{"formula": "O4PaY", "sg": "R-3m, no. 166", "xc": "r2SCAN", "theoretical band gap [eV]": 3.61}
{"formula": "CsAgF2", "sg": "P4/nmm", "xc": "HSE06", "theoretical band gap [eV]": 3.76}
{"formula": "Cs2Pt3S4", "sg": "Fmmm", "case": "start: r²SCAN", "xc": "GW (G0W0 from r2SCAN)", "theoretical band gap [eV]": 2.79}
{"formula": "F4Li3O2P", "sg": "P-421m, no. 113", "xc": "HSE06", "theoretical band gap [eV]": 7.99}
{"formula": "BeNa2O4Si", "sg": "I-4, no. 82", "xc": "r2SCANh", "theoretical band gap [eV]": 6.58}
{"formula": "ClI3Pt", "sg": "I-4, no. 82", "xc": "HSE06", "theoretical band gap [eV]": 0.82}
{"formula": "Ga2SbAs", "sg": "Pmc21", "measured": "GaAs0.5Sb0.5 (alloy, F-43m): band gap = 0.81 eV", "xc": "r2SCAN+rVV10", "theoretical band gap [eV]": 0.34}
{"formula": "Ra6Sb2Se3", "sg": "C2/m", "xc": "r2SCAN", "theoretical band gap [eV]": 0.47}
{"formula": "BiLiO2", "sg": "C2/c, no. 15", "xc": "r2SCAN", "theoretical band gap [eV]": 2.89}
{"formula": "CdLu2O6Sn", "sg": "Cm, no. 8", "xc": "r2SCANh", "theoretical band gap [eV]": 3.47}
{"formula": "Sc3InN4", "sg": "Pm-3m", "xc": "HSE06", "theoretical band gap [eV]": 1.43}
{"formula": "Al5Lu3Ni", "sg": "P-62m, no. 189", "xc": "r2SCAN", "theoretical band gap [eV]": 0.00}
{"formula": "Pt3V2", "sg": "I4/mmm, no. 139", "xc": "r2SCAN+D4", "theoretical band gap [eV]": 0.00}
{"formula": "scheelite F4LiY", "measured": "optical gap = 10.7 eV (single crystal, reflection spectra)", "xc": "PBE0", "theoretical band gap [eV]": 11.06}
{"formula": "Cu3F12K3Mn", "sg": "C2/c, no. 15", "xc": "HSE06", "theoretical band gap [eV]": 3.75}
{"formula": "TlTaB2O6", "sg": "Pmn21", "xc": "PBE", "theoretical band gap [eV]": 3.59}
{"formula": "F6MnNi2", "sg": "P42/mnm, no. 136", "xc": "PBEsol", "theoretical band gap [eV]": 0.72}
{"formula": "MgNiO2", "sg": "R-3m, no. 166", "xc": "HSE06", "theoretical band gap [eV]": 5.15}
{"formula": "Cs2CdSnSe4", "sg": "I-42m", "xc": "HSEsol", "theoretical band gap [eV]": 2.65}
{"formula": "Th4C2Cl5", "sg": "Immm", "xc": "r2SCAN", "theoretical band gap [eV]": 0.00}
{"formula": "Ba3O6Tm2", "sg": "Cmcm, no. 63", "xc": "HSE06", "remark": "4f levels left out", "theoretical band gap [eV]": 3.91}
{"formula": "LuYV2O8", "sg": "I-4m2", "xc": "r2SCAN", "theoretical band gap [eV]": 3.33}
{"formula": "LiS2Sn", "sg": "Fd-3m, no. 227", "xc": "PBEsol", "theoretical band gap [eV]": 0.00}
{"formula": "Cd3CsS5Sc", "sg": "R3m, no. 160", "xc": "HSE06", "theoretical band gap [eV]": 2.67}